Formula & Symmetry & System & Functional & Result & experiment \\
\hline
monoclinic strontium magnesium oxide SrMgO4 & C2 & biaxially strained by +1.5% in the (100) plane, cell otherwise fixed & DFT (r2SCAN) & orientationally averaged effective hole mass (harmonic average) 1.861 m₀; median of the optical transition energies 9.995 eV; elastic strain energy 3.563 meV atom⁻¹; ⟨σ∥⟩ (tension positive) 3.506 GPa & - \\
hexagonal manganese telluride MnTe & P63/mmc & - & DFT (PBEsol) & ρ_calc 7.173 g/cm3 & MnTe (hexagonal, P63/mmc): density 6 g/cm³ (298 K) \\
rhombohedral cesium indium bismuth iodide Cs2InBiI6 & R3 & - & DFT (PBEsol) & volume 47.0 Å³/atom & - \\
K4Cu2AsSb & Amm2 & -3% uniaxial strain along [100], other dimensions held & rev-vdW-DF2 & calculated minimum direct energy gap 1.254 eV & - \\